Task: estimate the GGA-PBEsol result for Ti4AuGa3 (space group P4/mmm).
Answer: average volume per atom 15 Å^3/atom

Task: estimate the r²SCAN+D3(BJ) result for a free-standing 2D crystal of ordered MoSe0.5Te1.5 (space group Pm, #6) (layer count 1).
Answer: formation energy from the elements -0.3 eV per atom

Q: What does r²SCAN+rVV10 give for a (110)-oriented ZnCoY2 surface (space group Fm-3m, #225) (film thickness 12.0 Å)?
A: The electronic density of states near the Fermi level (within about 0.2 eV) is 0.822 states/eV per atom.

Q: What does PET-MAD-S 1.6 (machine-learned potential) give for the neutral Vac_Hf defect (site 2 of 4) in ZrHf4Se8Te2 (space group P3m1, #156) (45 atoms per supercell, pure elements as reference) (remark: doubtful: it includes the strain energy of another functional's geometry)?
A: The formation energy E_f is 5.4 eV.

Q: What does OFR2 give for a (010)-oriented ZnGePAs surface (space group Cc, #9) (film thickness 11.8 Å) (remark: doubtful: it includes the strain energy of another functional's geometry)?
A: The surface energy σ is 0.8 J/m^2.

Task: estimate the r2SCAN meta-GGA result for CeYAg4In2 (space group P4/mmm).
Answer: electronic density of states near the Fermi level (within about 0.4 eV) 0.513 states/eV per atom, spin polarization near E_F 26.82 % and maximum atom-resolved spin moment 0.951 μB

Q: What does HSE06 hybrid DFT give for the neutral Vac_Si defect (site 3 of 3) in ZnNi3Ca2Si4 (space group P-4m2, #115) (cell size N_atoms = 30)?
A: The electronic density of states near the Fermi level (within about 0.4 eV) is 0.355 states/eV per atom.

Task: estimate the r2SCAN meta-GGA result for CoFeMnTi (space group F-43m, #216) (remark: doubtful).
Answer: electronic density of states near the Fermi level (within about 0.2 eV) 0.893 states/eV per atom, ⟨v_F⟩ 2.296 10⁵ m/s, spin polarization near E_F -30.57 % and maximum atom-resolved spin moment 3.153 μB

Task: estimate the r2SCAN meta-GGA result for Al3Pd2PtZr3 (space group P-62m, #189).
Answer: lattice constant a 6.865 Å, c 3.912 Å, ρ_calc 7.931 g cm⁻³, mean nearest-neighbour distance 2.679 Å and minimum atomic pair distance r_min 2.590 Å

Task: estimate the r2SCAN meta-GGA result for the Au_Cu defect (site 1 of 2) in BiCu2La3O8 (space group P4mm, #99) (1/4 substitution).
Answer: electronic density of states near the Fermi level (within about 0.4 eV) 0.106 states/eV per atom, total spin magnetic moment of the cell 0.395 μB and maximum atom-resolved spin moment 0.138 μB

Q: What does HSE06 hybrid DFT give for NiPtHf2Si2 (space group R3m, #160)?
A: The c33 is 297.9 GPa, the c44 is 81.23 GPa, the isotropic Poisson ratio (VRH) is 0.287, the speed of sound (longitudinal, polycrystalline) is 5.119 km/s, the speed of sound (shear waves, polycrystal) is 2.799 km/s and the Debye characteristic temperature from elastic data is 359.4 K.

Task: estimate the GGA-PBEsol result for GaMn4Hf5 (space group P4/mmm, #123).
Answer: formation energy from the elements -0.2 eV per atom